Simulation summary

Calculations on a neutral Rh-on-Co antisite in CaRhCoP2 (space group I-4m2) (25-atom cell) with GGA-PBEsol yield a N(E) within ~0.4 eV of EF of 0.587 states/eV per atom, a spin polarization near the Fermi level of 4.00 %, a total magnetization of the cell of 2.301 μ_B and a maximum spin magnetic moment on a single atom of 0.442 μ_B. With BEEF-vdW, we obtain for orthorhombic La₆Ru₆ZnCd₂ (space group Immm) (remark: doubtful: it includes the strain energy of another functional's geometry) a mixing enthalpy with respect to Immm La₂Ru₂Zn and Immm La₂Ru₂Cd of 4.191 meV atom⁻¹. With HSE, we obtain for Na2TiNi2S4 (space group C2/m) (remark: doubtful: it includes the strain energy of another functional's geometry) a ΔHf of -1.00 eV atom⁻¹. With HSE, we obtain for a (001) film of YCoAl₂ (t ≈ 14 Å, outermost Al atoms replaced with Ga) a N(E) within ~0.2 eV of EF of 0.437 states/eV per atom. With WC, we obtain for the Ta_Zn defect in chalcopyrite zinc germanium diarsenide (space group I4̄2d) (1/8 substitution) (remark: doubtful: it includes the strain energy of another functional's geometry) an energy of substitution of 2.35 eV. Calculations on the (100) face of tetragonal TiPtNiZn (space group I4̄m2) (3.8 Å slab) with WC (remark: doubtful) yield a N(E) within ~0.2 eV of EF of 0.448 states/eV per atom. With HSE12, we obtain for the (110) surface of WTiO4 (space group I41md) (4.7 Å film) (remark: doubtful) a theoretical Eg of 0.24 eV. With HSE06+D3, we obtain for a sheet of orthorhombic AuHS (space group Aem2) (N = 2 layers) a cleavage energy of 0.35 J/m^2. Calculations on the neutral V_Ag defect in tetragonal BaMg₂AgSi (space group I4mm) (25 atoms per supercell) with vdW-DF-cx yield a N(E) within ~0.4 eV of EF of 0.462 states/eV per atom. With SOGGA11, we obtain for the Cd_In defect (site 2 of 2) in hexagonal Zr₃In (space group P6₃/mmc) (1/8 substitution) (remark: doubtful: it includes the strain energy of another functional's geometry) an energy of substitution of 0.75 eV. With MS0, we obtain for tetragonal Al₂Se₂Te (space group I4₁md) an average electron effective mass of 0.46 m_e. Calculations on the (100) face of orthorhombic TiMnSb (space group Pnma) (13.4 Å slab) with r²SCAN (remark: doubtful) yield a magnetic moment per atom of 0.81 Bohr magnetons per atom.